First-principles data

crystal  space group  system  method  remark  result
tetragonal vanadium(V) oxide  I4/mmm  fixed Ta2O5 cell  PW91  -  average DOS within approximately ±0.2 eV of the Fermi level 0.321 states/eV per atom; highest spin moment of any atom 0.322 μB
Hf2Ti2VN5  C2/m  +2% biaxial strain in the (001) plane  DFT (PBEsol)  -  average DOS within approximately ±0.2 eV of the Fermi level 0.401 states/eV per atom; E_strained − E_unstrained 14.33 meV per atom; mean in-plane stress (negative in compression) 11.22 GPa
rhombohedral Ni-Pd compound NiPd  R-3m  -  DFT (PBE)  -  average DOS within approximately ±0.2 eV of the Fermi level 1.624 states/eV per atom; average band velocity magnitude at E_F 2.820 10⁵ m/s; DOS spin polarization near E_F -77.76 %; highest spin moment of any atom 0.805 μB
hcp elemental silver  P63/mmc  -  LDA+SOC  -  average DOS within approximately ±0.2 eV of the Fermi level 0.298 states/eV per atom; average band velocity magnitude at E_F 12.49 10⁵ m/s
Hf2VS4Se2  -  two-dimensional crystal  DFT (PBE)  -  average DOS within approximately ±0.2 eV of the Fermi level 0.493 states/eV per atom; DOS spin polarization near E_F 88.76 %; highest spin moment of any atom 1.142 μB
α-titanium  P63/mmc  -  WC  -  average DOS within approximately ±0.2 eV of the Fermi level 1.060 states/eV per atom; average band velocity magnitude at E_F 2.771 10⁵ m/s
rhombohedral Rh-Co compound RhCo  R-3m  -  DFT (PBEsol)  -  average DOS within approximately ±0.2 eV of the Fermi level 1.516 states/eV per atom; average band velocity magnitude at E_F 3.552 10⁵ m/s; DOS spin polarization near E_F -18.81 %; highest spin moment of any atom 1.778 μB
ZrTi4N5  C2/m  -2% uniaxial strain along [010]  DFT (LDA)  -  average DOS within approximately ±0.2 eV of the Fermi level 0.391 states/eV per atom
trigonal HfNb2N3 (hafnium niobium nitride)  P-3m1  P = 2.5 GPa  optB88-vdW  -  average DOS within approximately ±0.2 eV of the Fermi level 0.432 states/eV per atom
cubic indium(I) oxide  Pn-3m  -  PBEsol+SOC  -  average DOS within approximately ±0.2 eV of the Fermi level 0.525 states/eV per atom; stiffness matrix element C11 76.10 GPa; stiffness matrix element C12 48.80 GPa; stiffness matrix element C44 -9.99 GPa
monoclinic Co-Ni-Cu compound CoNi2Cu  P2/m  biaxially strained by -1.2% in the (010) plane  DFT (PBEsol)  -  average DOS within approximately ±0.2 eV of the Fermi level 1.278 states/eV per atom; average band velocity magnitude at E_F 2.442 10⁵ m/s; DOS spin polarization near E_F -72.39 %; highest spin moment of any atom 1.706 μB; E_strained − E_unstrained 4.861 meV per atom
MoNbN2  P-6m2  -  DFT (r2SCAN)  -  average DOS within approximately ±0.2 eV of the Fermi level 0.463 states/eV per atom; average band velocity magnitude at E_F 3.982 10⁵ m/s
SnGe  Fmmm  +3.6% shear strain between [100] and [010]  DFT (LDA)  -  average DOS within approximately ±0.2 eV of the Fermi level 0.398 states/eV per atom; average band velocity magnitude at E_F 8.709 10⁵ m/s
hexagonal diruthenium phosphide  P-62m  -  DFT (r2SCAN)  -  average DOS within approximately ±0.2 eV of the Fermi level 0.791 states/eV per atom
WTiGe2  Pmm2  -  r²SCAN+rVV10  -  average DOS within approximately ±0.2 eV of the Fermi level 0.386 states/eV per atom; average band velocity magnitude at E_F 6.212 10⁵ m/s
orthorhombic InAuAl2P4 (indium gold aluminum phosphide)  Pmm2  uniaxial [010] strain of -0.8%  DFT (PBEsol)  -  average DOS within approximately ±0.2 eV of the Fermi level 0.330 states/eV per atom; E_strained − E_unstrained 0.138 meV per atom; uniaxial stress (tension positive) -0.481 GPa
rhombohedral V2CSi  R-3m  biaxially strained by +2.25% in the (0001) plane  DFT (LDA)  doubtful: the average over energy may be far from the value at the Fermi level itself, and can even change the other way  average DOS within approximately ±0.2 eV of the Fermi level 1.026 states/eV per atom
hexagonal SnSeTe  P63mc  -  DFT (LDA)  -  average DOS within approximately ±0.2 eV of the Fermi level 0.624 states/eV per atom
Ba4AlSn3  Pmm2  +3.6% biaxial strain in the (001) plane, other dimensions held  DFT (PBE)  -  average DOS within approximately ±0.2 eV of the Fermi level 0.534 states/eV per atom; E_strained − E_unstrained 19.06 meV per atom; mean in-plane stress (negative in compression) 2.069 GPa
tetragonal VFeN2 (vanadium iron nitride)  P-4m2  uniaxial [100] strain of -3%  DFT (r2SCAN)  -  average DOS within approximately ±0.2 eV of the Fermi level 0.751 states/eV per atom; average band velocity magnitude at E_F 2.306 10⁵ m/s; DOS spin polarization near E_F -33.89 %; highest spin moment of any atom 2.392 μB
orthorhombic Au-Ag-Ga compound AuAg2Ga2  Aea2  -  DFT (PBEsol)  doubtful  average DOS within approximately ±0.2 eV of the Fermi level 0.355 states/eV per atom
hexagonal HfRhGe (hafnium rhodium germanide)  P-62m  -  WC  -  average DOS within approximately ±0.2 eV of the Fermi level 0.659 states/eV per atom
TaSi3C2Ge2  P3m1  at 6 GPa  GFN1-xTB (tight binding)  -  average DOS within approximately ±0.2 eV of the Fermi level 0.511 states/eV per atom
cubic lanthanum hexaboride  Pm-3m  uniaxial [001] strain of +1.5%, laterally clamped  DFT (r2SCAN)  -  average DOS within approximately ±0.2 eV of the Fermi level 0.126 states/eV per atom; E_strained − E_unstrained 3.358 meV per atom; uniaxial stress (tension positive) 7.098 GPa
monoclinic TaVS5 (tantalum vanadium sulfide)  Pm  P = 6 GPa  DFT (PBE)  -  average DOS within approximately ±0.2 eV of the Fermi level 0.388 states/eV per atom
tetragonal Nd2CoO4 (neodymium cobalt oxide)  I4/mmm  -  DFT (PBE)  doubtful  average DOS within approximately ±0.2 eV of the Fermi level 0.770 states/eV per atom; DOS spin polarization near E_F 3.54 %
trigonal silicon carbide  P3m1  P = 0.5 GPa  rev-vdW-DF2  -  average DOS within approximately ±0.2 eV of the Fermi level 0.178 states/eV per atom
hexagonal Ga-Sn compound GaSn  P63/mmc  -  DFT (r2SCAN)  -  average DOS within approximately ±0.2 eV of the Fermi level 0.407 states/eV per atom; average band velocity magnitude at E_F 11.37 10⁵ m/s
monoclinic ordered Ba0.5Ca0.5Cd2Sb2  P2/m  uniaxial [010] strain of +4.5%  DFT (PBE)  doubtful  average DOS within approximately ±0.2 eV of the Fermi level 0.042 states/eV per atom
Pt6Ge2Si  P-62m  +1% uniaxial strain along [1-100]  DFT (r2SCAN)  -  average DOS within approximately ±0.2 eV of the Fermi level 0.192 states/eV per atom
trigonal Ni2AuInSb (nickel gold indium antimonide)  P3m1  -  DFT (PBE)  -  average DOS within approximately ±0.2 eV of the Fermi level 0.399 states/eV per atom
TiAs  P63/mmc  -1.5% uniaxial strain along [1-100]  DFT (LDA)  -  average DOS within approximately ±0.2 eV of the Fermi level 0.399 states/eV per atom; E_strained − E_unstrained 1.777 meV per atom; uniaxial stress (tension positive) -2.365 GPa